{"compound": "hcp In", "space_group": "P63/mmc, No. 194", "system": "mercury on a lattice site (Hg_{In}), 1 in every 36 substituted", "method": "r²SCAN", "electronic DOS in a window of about ±0.4 eV centered on the Fermi energy [states/eV per atom]": 0.464}
{"compound": "ZrHfCN", "space_group": "R3m, No. 160", "system": "neutral hafnium vacancy defect (Vac_{Hf}), supercell of 28 atoms", "method": "PBEsol", "electronic DOS in a window of about ±0.4 eV centered on the Fermi energy [states/eV per atom]": 0.173}
{"compound": "Heusler CuAuZn2", "space_group": "Fm-3m", "method": "PBEsol", "electronic DOS in a window of about ±0.4 eV centered on the Fermi energy [states/eV per atom]": 0.248}
{"compound": "PbSnSi6C4Ge4", "space_group": "Pm, No. 6", "method": "RPBE", "electronic DOS in a window of about ±0.4 eV centered on the Fermi energy [states/eV per atom]": 0.276}
{"compound": "TiScH4", "space_group": "R-3m, No. 166", "method": "r²SCAN", "electronic DOS in a window of about ±0.4 eV centered on the Fermi energy [states/eV per atom]": 0.286}
{"compound": "ω-WB2", "system": "substitutional nitrogen impurity at the boron site (N_{B}) (site 3 of 3), doped with 12.5% nitrogen", "method": "PBEsol+SOC", "electronic DOS in a window of about ±0.4 eV centered on the Fermi energy [states/eV per atom]": 0.310}
{"compound": "Al2PtRu", "space_group": "Fm-3m, No. 225", "method": "PBEsol", "electronic DOS in a window of about ±0.4 eV centered on the Fermi energy [states/eV per atom]": 0.320}
{"compound": "CuIrMo6", "space_group": "P4/mmm, No. 123", "system": "neutral copper vacancy defect (Vac_{Cu}), supercell of 32 atoms", "method": "r²SCAN", "electronic DOS in a window of about ±0.4 eV centered on the Fermi energy [states/eV per atom]": 0.834}
{"compound": "Ti2CN", "space_group": "R-3m, No. 166", "method": "PBEsol", "electronic DOS in a window of about ±0.4 eV centered on the Fermi energy [states/eV per atom]": 0.312}
{"compound": "GaB5P3As3", "space_group": "P3m1, No. 156", "system": "substitutional lead impurity at the boron site (Pb_{B}) (site 3 of 5), 1 in every 15 substituted", "method": "PBEsol", "electronic DOS in a window of about ±0.4 eV centered on the Fermi energy [states/eV per atom]": 0.133}
{"compound": "MoWN2", "space_group": "P-6m2, No. 187", "system": "neutral tungsten antisite on the molybdenum site (W_{Mo}), supercell of 36 atoms", "method": "r²SCAN", "electronic DOS in a window of about ±0.4 eV centered on the Fermi energy [states/eV per atom]": 0.535}
{"compound": "NbSiC2", "space_group": "P3m1", "method": "PBE", "electronic DOS in a window of about ±0.4 eV centered on the Fermi energy [states/eV per atom]": 0.227}